First-principles data

formula; symmetry; method; result; experiment
Co₂SiO₄; I4̄2d; HSE06; "maximum local magnetic moment 2.53 μB; J_s 0.00 T; energy of the lowest non-ferromagnetic order relative to the ferromagnetic state -15 meV per magnetic atom"; Co2SiO4 (olivine, Pnma): ordered moment = 3.3 μB (for Co, neutron diffraction)
clinopyroxene CaMgGe₂O₆; -; r2SCAN; calculated band-gap energy 4.1 eV; -